According to hybrid DFT (HSE06), interstitial cobalt in alpha-AlF3 (No. 167) (remark: a lower state may be missing; less sure for a partly filled d or f shell; the carriers may be the host's own; a charge may not be stable; the host's gap may be too narrow; the guest may have taken a host atom's site; this method missed its lab check) has a (+3/+2) defect level above the top of the valence band of 0.43 eV and a (+3/+2) defect level below the bottom of the conduction band of 10.10 eV.

At the hybrid DFT (HSE06) level, substitutional defect Pd_S in an unsupported 1T-SnS2 sheet one monolayer thick (remark: the same atoms are lower as another defect; such values missed their lab check) shows a (+2/+1) defect level above the top of the valence band of 0.48 eV, a (+2/+1) defect level below the bottom of the conduction band of 2.04 eV and an ε(+2/+1) vs. vacuum of -6.96 eV.

According to dielectric-dependent range-separated hybrid r2SCAN, Mo on S's site in free-standing monolayer 2H-MoS2 (remark: such values missed their lab check) has a (+1/0) defect level above the top of the valence band of 0.89 eV, a (+1/0) defect level below the bottom of the conduction band of 1.86 eV, an ε(+1/0) vs. vacuum of -5.77 eV, a (0/-1) defect level above the top of the valence band of 1.91 eV, a (0/-1) defect level below the bottom of the conduction band of 0.84 eV and an ε(0/-1) vs. vacuum of -4.75 eV.

At the hybrid DFT (HSE06) level, free-standing monolayer phosphorene with an Mo adatom (remark: the same atoms are lower as another defect; a charge is only barely stable; such values missed their lab check) shows a (+1/0) defect level above the top of the valence band of 0.08 eV, a (+1/0) defect level below the bottom of the conduction band of 1.52 eV, an ε(+1/0) vs. vacuum of -5.38 eV, a (0/-1) defect level above the top of the valence band of 1.51 eV, a (0/-1) defect level below the bottom of the conduction band of 0.09 eV and an ε(0/-1) vs. vacuum of -3.95 eV.

At the r2SCAN+rVV10 on r2SCAN geometries level, an extra Zn atom in amorphous Si3N4 (mean over cells' lowest sites) (remark: not checked against measurements; a learned potential made the glass; the guest binds to a flaw of the glass in some cells; a charge between them is left out, as it didn't stay on the guest) shows a (+2/0) defect level above the top of the valence band of 1.30 eV.

At the r2SCAN with HSE06 band edges level, magnesium substituting for zirconium in t-ZrO2 (remark: the host's gap may be too narrow; the carriers probably lie mostly on the host's atoms) shows a (+2/0) defect level above the top of the valence band of 0.84 eV, a (+2/0) defect level below the bottom of the conduction band of 4.87 eV, a (0/-2) defect level above the top of the valence band of 1.55 eV and a (0/-2) defect level below the bottom of the conduction band of 4.16 eV.

At the DD-PBE0 on r2SCAN geometries level, interstitial Ni in amorphous CaMgSi2O6 (mean of per-cell minimum-energy sites) (remark: not checked against measurements; a learned potential made the glass; an electronic state is unsure) shows a (+3/+2) defect level above the top of the valence band of 0.26 eV.

According to hybrid DFT (HSE06), S on O's site in bixbyite In2O3 (Ia-3) (in its lowest form at each charge) (remark: not checked against measurements) has a (+2/0) defect level above the top of the valence band of 1.55 eV, a pressure derivative of the (+2/0) level position above the valence-band maximum of -5 meV/GPa and a pressure coefficient of the energy separation from the (+2/0) level up to the CBM of 42 meV/GPa.

At the r2SCAN+rVV10 + SOC level, an adatom of H on free-standing monolayer GeS (puckered) (remark: one charge is never the lowest in HSE06 (negative U); such values missed their lab check) shows a (+1/0) defect level above the top of the valence band of 1.24 eV, a (+1/0) defect level below the bottom of the conduction band of 0.72 eV, an ε(+1/0) vs. vacuum of -4.10 eV, a (0/-1) defect level above the top of the valence band of 1.02 eV, a (0/-1) defect level below the bottom of the conduction band of 0.94 eV and an ε(0/-1) vs. vacuum of -4.32 eV.

At the hybrid DFT (HSE06) level, chlorine substituting for carbon neighboring a carbon-site vacancy in 4H-SiC (ground-state structure at each charge state q) (remark: its two charges lie on unlike sites or axes; not checked against measurements) shows a (+3/+2) defect level above the top of the valence band of 1.05 eV, a pressure derivative of the (+3/+2) level position above the valence-band maximum of -7 meV/GPa and a pressure coefficient of the energy separation from the (+3/+2) level up to the CBM of 9 meV/GPa.

According to hybrid DFT (HSE06), zinc substituting for germanium in rutile GeO2 (No. 136) (ground-state structure at each charge state q) (remark: not checked against measurements) has a (0/-1) defect level above the top of the valence band of 0.45 eV, a pressure derivative of the (0/-1) level position above the valence-band maximum of -18 meV/GPa and a pressure coefficient of the energy separation from the (0/-1) level up to the CBM of 71 meV/GPa.

According to HSEsol, zinc substituting for aluminum in corundum (Al2O3) (ground-state structure at each charge state q) (remark: not checked against measurements) has a (+1/0) defect level above the top of the valence band of 0.56 eV, a pressure derivative of the (+1/0) level position above the valence-band maximum of -1 meV/GPa and a pressure coefficient of the energy separation from the (+1/0) level up to the CBM of 50 meV/GPa.

According to r2SCAN with HSE06 band edges, interstitial titanium in HfO2 (No. 29) (remark: a lower state may be missing; less sure for a partly filled d or f shell; the host's gap may be too narrow) has a (+3/+2) defect level above the top of the valence band of 3.29 eV, a (+3/+2) defect level below the bottom of the conduction band of 2.80 eV, a (0/-2) defect level above the top of the valence band of 5.38 eV and a (0/-2) defect level below the bottom of the conduction band of 0.70 eV.

At the r2SCAN+rVV10 level, Al_Se in free-standing monolayer 2H-WSe2 (remark: such values missed their lab check) shows a (-1/-2) defect level above the top of the valence band of 2.26 eV, a (-1/-2) defect level below the bottom of the conduction band of -0.56 eV and an ε(-1/-2) vs. vacuum of -3.09 eV.

According to G0W0@r2SCAN + r2SCAN relaxation energies, interstitial nickel in rutile TiO2 (No. 136) (remark: a lower state may be missing; less sure for a partly filled d or f shell; the host's gap is unsure; not converged with the cell's size; not checked against measurements) has a (+4/+3) defect level above the top of the valence band of 0.87 eV.

According to HISS, As on O's site in beta-Ga2O3 (C2/m) (on the O site with 4 Ga neighbours at a mean 2.01 Å, net spin 0 μB at charge +5 and 1 μB at charge +4) (remark: it has rearranged away from the named sites; the same atoms are lower as another defect; one charge is never the lowest (negative U); an unsure charge correction; this method missed its lab check) has a (+5/+4) defect level above the top of the valence band of 3.08 eV and a (+5/+4) defect level below the bottom of the conduction band of 2.31 eV.